First-principles data

When a Gaᵢ center in CuAu-I ordered GaInAs₂ is calculated with r²SCAN+rVV10 with HSE06 band edges (remark: further charges may be stable), the double donor level (2+/+) above Ev is 0.03 eV, the double donor level (2+/+) below Ec is 0.68 eV, the donor level (+/0) above Ev is 0.70 eV and the donor level (+/0) below Ec is 0.00 eV.
We ran DD-RSH-CAM on a Ce-for-Pb substitution in Rb2Li14Pb3O14 (#71) (atomic position 4i: 0, 0, 0.23) and found that its transition level (2+/0) above Ev is 1.21 eV and its transition level (2+/0) below Ec is 3.80 eV.
We ran HSE06 hybrid DFT on a V_S center in monoclinic Ag₂B₂SeS₃ (C2) (on the 4c site with fractional coordinates (0.26, 0.22, 0.35)) and found that its transition level (2+/0) above Ev is 0.97 eV, its transition level (2+/0) below Ec is 1.78 eV, its acceptor level (0/-) above Ev is 2.02 eV, its acceptor level (0/-) below Ec is 0.73 eV, its double acceptor level (-/2-) above Ev is 2.34 eV and its double acceptor level (-/2-) below Ec is 0.41 eV.
We ran r²SCAN with HSE06 band edges on a Hᵢ center in monoclinic lanthanum yttrium rhodium oxide La₂YRhO₆ (P2₁/c) (remark: further charges may be stable) and found that its transition level (+/-) above Ev is 2.27 eV and its transition level (+/-) below Ec is 1.36 eV.
When Sm on Cu's site in Cu6SnWS8 (F-43m) is calculated with DD-RSH-CAM (remark: further charges may be stable; 4f levels left out), the double donor level (2+/+) above Ev is 0.87 eV, the double donor level (2+/+) below Ec is 1.31 eV, the donor level (+/0) above Ev is 1.51 eV and the donor level (+/0) below Ec is 0.67 eV.
We ran HSE06 hybrid DFT on an O_N center in tetragonal Ga₂MgSiN₄ (I4̄2m) (remark: further charges may be stable) and found that its donor level (+/0) above Ev is 4.15 eV and its donor level (+/0) below Ec is 0.05 eV.
We ran HSE06 hybrid DFT on a S_As center in monoclinic SiAs (Wyckoff 4i, at 0.04 0 0.32 in direct coordinates) and found that its transition level (+/-) above Ev is 1.15 eV and its transition level (+/-) below Ec is 0.38 eV.
We ran DD-RSH-CAM on Bi on Ca's site in Ca2BiO2(AsO4) (Cmc21) and found that its transition level (+/-) above Ev is 4.26 eV and its transition level (+/-) below Ec is 1.55 eV.
When an Al_Mg center in rhombohedral Mg₂BrCl₃ (R3̄m) (9e site (0.5, 0, 0)) is calculated with HSE06 hybrid DFT (remark: further charges may be stable), the transition level (+/-) above Ev is 4.84 eV and the transition level (+/-) below Ec is 1.68 eV.
When a Sn_In center in indium phosphide InP is calculated with r²SCAN+rVV10 with HSE06 band edges (remark: further charges may be stable), the donor level (+/0) above Ev is 1.41 eV and the donor level (+/0) below Ec is 0.01 eV.
We ran DD-RSH-CAM on interstitial H in PtTeSe4 (C2/m) (remark: further charges may be stable) and found that its transition level (+/-) above Ev is 0.10 eV and its transition level (+/-) below Ec is 0.22 eV.
We ran r²SCAN with HSE06 band edges on a V_Si center in monoclinic SrSi₇N₁₀ (Pc) (site 2a: 0.84 0.4 0.59) and found that its transition level (3-/4-) above Ev is 3.32 eV and its transition level (3-/4-) below Ec is 2.00 eV.